Simulation summary

## ordered BaS₀.₅Te₀.₅ (P4/mmm, tetragonal)
WC results
remark: doubtful: it includes the strain energy of another functional's geometry
energy relative to the R-3m structure: 61.49 meV/atom

## ordered BaSe₀.₅Te₀.₅ (P4/mmm, tetragonal)
PBEsol results
energy relative to the R-3m structure: 24.44 meV/atom